DFT results

When interstitial Si in MoSi2 in I4/mmm is calculated with RPBE (remark: the same calculation in r2SCAN missed its lab check on diffusion in compounds; a lower path may exist; may not be converged with the cell's size), the defect formation energy plus migration barrier along the c axis, stoichiometric crystal at 300 °C is 7.29 eV.